Computed values

crystal	space group	system	method	result
Cu$_{2}$In$_{2}$SnSb	P-4m2	-	HSE06	density of states within about 0.2 eV of the Fermi energy 0.334 states/eV per atom
1T-TaTe2	P-3m1	-	HSE06+D3(BJ)	density of states within about 0.2 eV of the Fermi energy 0.446 states/eV per atom; average v$_{F}$ 6.938 10⁵ m/s
Sc3CoPd2	P4/mmm	-	HSE06	density of states within about 0.2 eV of the Fermi energy 0.406 states/eV per atom; near-E$_{F}$ spin polarization 14.60 %; largest local magnetic moment (spin contribution) 1.729 Bohr magnetons
FeCoNi$_{2}$	P4/mmm	(001) biaxial strain, ε = +1%	SCAN	density of states within about 0.2 eV of the Fermi energy 0.542 states/eV per atom; average v$_{F}$ 4.337 10⁵ m/s; near-E$_{F}$ spin polarization -48.45 %; largest local magnetic moment (spin contribution) 3.013 Bohr magnetons
Si$_{5}$C	Imm2	under 1.5 GPa	PBEsol	cell volume per atom 16.0 Å³/atom
NbAgCo3Ni	R3m	-	PBEsol	calculated band gap E$_{g}$ 0.00 eV
Ti2Pd3	C2/m	-	WC	density of states within about 0.2 eV of the Fermi energy 1.053 states/eV per atom
Li$_{2}$InGaSe$_{4}$	I-4	-	PET-OMat-S+D3(BJ) (machine-learned potential)	min. optical phonon freq. at Γ (imag. as negative) 62.36 1/cm
Ta2Si	I4/mcm	+3% biaxial strain in the (001) plane	vdW-DF3-opt2	cell volume per atom 16.6 Å³/atom
cubic WO$_{3}$	-	strained +6.75% in shear between [001] and [110]	r2SCAN	min. optical phonon freq. at Γ (imag. as negative) -324.2 1/cm
Ca$_{3}$SiF$_{2}$	Cmcm	-	HSE06	cell volume per atom 21.6 Å³/atom
Ba$_{4}$PbO$_{5}$	I4	(001) biaxial strain, ε = +1%	PBEsol	cell volume per atom 20.3 Å³/atom
ordered In0.5Ga0.5S0.25Te0.25Se0.5	Pm, #6	-	rVV10	formation enthalpy -0.47 eV atom⁻¹
Ta$_{3}$Au$_{2}$	I4/mmm	-	r2SCAN+SOC	formation enthalpy -0.19 eV atom⁻¹
SrZrSi$_{2}$O$_{7}$	C2	-	PBEsol	calculated band gap E$_{g}$ 4.74 eV
Li2HfCl6	R-3	-	r2SCAN+D3(BJ)	m$_{h}$* (harmonic average over directions) 1.460 m0
In$_{4}$Ga$_{3}$AlP$_{8}$	P-4m2	-	sX-LDA	calculated lowest direct band-gap energy E$_{dir}$ 1.445 eV
Rb$_{2}$K$_{2}$BeP$_{2}$	R3m	-	PBEsol	bulk modulus K 18 GPa
Sc$_{3}$CuRh$_{2}$Ga$_{3}$	P-62m	-	PBEsol	ab-plane electron-phonon resistivity at room temperature 55.54 μΩ-cm; c-axis electron-phonon resistivity at room temperature 22.35 μΩ-cm; electron-phonon interaction constant lambda 0.389; electronic mean free path ℓ at room temperature 5.162 nm
Cu$_{3}$AsSe$_{3}$S	R3m	under 2 GPa	PET-MAD-S 1.6 (machine-learned potential)	min. optical phonon freq. at Γ (imag. as negative) 66.21 1/cm
YRh$_{3}$Sn$_{2}$	P6mm	-	PET-OMat-S (machine-learned potential)	cell volume per atom 20.1 Å³/atom
HfCuAl	P4/nmm	on the lattice of HfCuSn	HSE06	density of states within about 0.2 eV of the Fermi energy 0.630 states/eV per atom
ZrCoAs	F-43m	-	PET-OMat-S (machine-learned potential)	bulk modulus K 134 GPa
Sr$_{2}$SeTe	P4/mmm	-	PBEsol	formation enthalpy -1.86 eV atom⁻¹